Computed values

r²SCAN on HSE06 geometries predicts that the S–O complex (S_C–O_C) in 4H-SiC (4H polytype, charge +1, spin 1/2, on the hexagonal site of C and the hexagonal site of C, about C1 symmetry, nucleus: C with 4 Si at 1.88 to 1.89 Å, 4.73 Å from the atom with the most spin) (remark: probably depends on the cell's size; sensitive to the k-mesh; rough, as it's sensitive to the k-mesh; in a test radical the isotropic part was over 25% off the all-electron value) has a ¹³C Fermi contact term a of 35.7 MHz and a dipolar ¹³C hyperfine coupling constant T (A∥ = a_iso + 2T) of 0.31 MHz. PBEsol on HSE06 geometries predicts that a substitutional Hg atom (Hg_C) in diamond (C) (charge 0, spin 1, about C2v symmetry, nucleus: C with 4 C at 1.51 to 1.55 Å, 4.61 Å from the atom with the most spin, mean of 4 alike) has a ¹³C Fermi contact term a of 8.55 MHz, a dipolar ¹³C hyperfine coupling constant T (A∥ = a_iso + 2T) of 1.25 MHz and a N↑ − N↓ in the atom's Voronoi cell of 0.019 electrons.